Computed values

When BaSrCuGaO3Se (P4/nmm, tetragonal) is calculated with r²SCAN+rVV10, the density is 6.37 g/cc, the energy above the convex hull of competing phases is 10 meV/atom and the cohesive energy is 5.02 eV per atom. We ran r²SCAN+rVV10 on Tl4Y7UCl28 (P1, triclinic) and found that its density is 4.11 g/cc, its energy above the convex hull of competing phases is 8 meV/atom and its cohesive energy is 4.45 eV per atom. When MnPdGe (P-62m, hexagonal) is calculated with r2SCAN, the density is 8.64 g/cc, the energy above the convex hull of competing phases is 10 meV/atom, the cohesive energy is 4.13 eV per atom and the total DOS at the Fermi energy is 0.39 per eV per atom. We ran r²SCAN-L on NiAs-type PtBi and found that its density is 14.23 g/cc and its total DOS at the Fermi energy is 0.48 per eV per atom. We ran r2SCAN on YSc15SnSi15O56 (R-3c) and found that its density is 4.43 g/cc, its energy above the convex hull of competing phases is 84 meV/atom and its cohesive energy is 6.69 eV per atom. When YCo2Si3 (P-3m1, trigonal) is calculated with r2SCAN, the density is 5.59 g/cc, the energy above the convex hull of competing phases is 95 meV/atom, the cohesive energy is 5.18 eV per atom and the total DOS at the Fermi energy is 0.37 per eV per atom. When Ni3Cr2O6 (C2/m, monoclinic) is calculated with r²SCAN+U, the density is 5.84 g/cc. We ran r2SCAN on BaPt4Al4 (P4/nmm, tetragonal) and found that its density is 10.39 g/cc, its energy above the convex hull of competing phases is 96 meV/atom, its cohesive energy is 5.31 eV per atom and its total DOS at the Fermi energy is 0.31 per eV per atom. We ran r2SCAN on BaPaTaO6 (P312, trigonal) and found that its density is 6.93 g/cc, its energy above the convex hull of competing phases is 59 meV/atom and its cohesive energy is 7.19 eV per atom. When CdZnSnGeN4 (Pc, monoclinic) is calculated with r²SCAN+rVV10, the density is 6.69 g/cc and the cohesive energy is 3.87 eV per atom. When Cr2MnGeC6Te2 (P3m1) is calculated with r2SCAN, the density is 4.56 g/cc, the cohesive energy is 5.46 eV per atom and the total DOS at the Fermi energy is 0.239 per eV per atom. When Bi5Mo2O11Cl5 (P-1, triclinic) is calculated with r²SCAN+D4, the density is 6.74 g/cc and the energy above the convex hull of competing phases is 42 meV/atom. When Li2SiSe2S (Cmc21, orthorhombic) is calculated with r2SCAN, the density is 2.95 g/cc, the energy above the convex hull of competing phases is 15 meV/atom and the cohesive energy is 3.70 eV per atom. When CuHgTeBr (Pmma, orthorhombic) is calculated with r2SCAN, the density is 6.77 g/cc, the energy above the convex hull of competing phases is 39 meV/atom and the cohesive energy is 2.28 eV per atom. We ran r2SCAN on GaTi2CO2 (R-3m, rhombohedral) and found that its density is 5.08 g/cc, its energy above the convex hull of competing phases is 112 meV/atom, its cohesive energy is 6.15 eV per atom and its total DOS at the Fermi energy is 0.26 per eV per atom. When niggliite (PtSn) is calculated with r2SCAN, the density is 12.84 g/cc, the cohesive energy is 5.08 eV per atom and the total DOS at the Fermi energy is 0.343 per eV per atom. When it is measured, the density is 13.18 g/cm³ (niggliite, nickeline group). When Cu8HgCd15In7BS32 (P1, triclinic) is calculated with HSE06, the density is 4.75 g/cc and the energy above the convex hull of competing phases is 28 meV/atom. When K2Pb2Ti2O7 (P-3, trigonal) is calculated with r2SCAN, the density is 4.76 g/cc, the energy above the convex hull of competing phases is -3 meV/atom and the cohesive energy is 5.22 eV per atom. We ran r²SCAN+rVV10 on Rb2Si4O9 (P31m) and found that its density is 2.81 g/cc and its cohesive energy is 5.93 eV per atom. Experimentally, Rb2Si4O9 (amorphous) has a density of 2.862 g/cm³. We ran r²SCAN+rVV10 on Ba5Bi2S2 (Cmc21) and found that its density is 5.29 g/cc, its energy above the convex hull of competing phases is 73 meV/atom and its cohesive energy is 4.16 eV per atom. We ran r²SCAN+rVV10 on SnTe (Pnma, orthorhombic) and found that its density is 6.32 g/cc, its energy above the convex hull of competing phases is 14 meV/atom and its cohesive energy is 3.22 eV per atom. Experimentally, SnTe (Fm-3m) has a cohesive energy of 568 kJ/mol (heats of formation). Experimentally, SnTe (cubic, Fm-3m) has a density of 6.5 g/cm³ (298 K). We ran r²SCAN+rVV10 on Be6HgH12 (R-3, rhombohedral) and found that its density is 2.44 g/cc, its energy above the convex hull of competing phases is 41 meV/atom and its cohesive energy is 2.79 eV per atom. We ran r²SCAN+rVV10 on Cd3ZnTe4 (I-42m, tetragonal) and found that its density is 5.77 g/cc, its energy above the convex hull of competing phases is 4 meV/atom and its cohesive energy is 2.48 eV per atom. We ran r²SCAN+rVV10 on Hg(HF)2(OH)F (P21/m, monoclinic) and found that its density is 5.75 g/cc, its energy above the convex hull of competing phases is 42 meV/atom and its cohesive energy is 3.09 eV per atom. We ran r2SCAN on Y4Ru3Pt9 (Pm-3m, cubic) and found that its density is 14.72 g/cc, its energy above the convex hull of competing phases is 193 meV/atom, its cohesive energy is 6.16 eV per atom and its total DOS at the Fermi energy is 0.54 per eV per atom. When Ti8Zn16Ga8H (Pm, monoclinic) (spin-paired calculation) is calculated with r2SCAN, the density is 7.00 g/cc, the cohesive energy is 2.95 eV per atom and the total DOS at the Fermi energy is 0.326 per eV per atom. When Lu2CuAl (P4/mmm) is calculated with PBEsol, the density is 9.20 g/cc, the energy above the convex hull of competing phases is 25 meV/atom and the total DOS at the Fermi energy is 0.64 per eV per atom. When La3AlO (Pm-3m, cubic) is calculated with r2SCAN, the density is 5.97 g/cc, the energy above the convex hull of competing phases is -32 meV/atom, the cohesive energy is 5.10 eV per atom and the total DOS at the Fermi energy is 0.48 per eV per atom. When Ca2Al2SiO7 (Cc) is calculated with r2SCAN, the density is 2.97 g/cc, the energy above the convex hull of competing phases is 70 meV/atom and the cohesive energy is 6.24 eV per atom. As measured, Ca2Al2SiO7 (gehlenite, P-421m) has a density of 3.04 g/cm³ (specific gravity). When Mn2FeN3 (P-3m1) is calculated with r2SCAN, the density is 5.44 g/cc, the energy above the convex hull of competing phases is 46 meV/atom, the cohesive energy is 4.64 eV per atom and the total DOS at the Fermi energy is 0.19 per eV per atom. When LaCu3Al2 (Cmmm, orthorhombic) is calculated with r2SCAN, the density is 6.30 g/cc, the energy above the convex hull of competing phases is -6 meV/atom, the cohesive energy is 4.20 eV per atom and the total DOS at the Fermi energy is 0.42 per eV per atom. When Ga3Mo6N4 (P-6m2, hexagonal) is calculated with r2SCAN, the density is 8.79 g/cc, the energy above the convex hull of competing phases is 115 meV/atom, the cohesive energy is 5.05 eV per atom and the total DOS at the Fermi energy is 0.61 per eV per atom.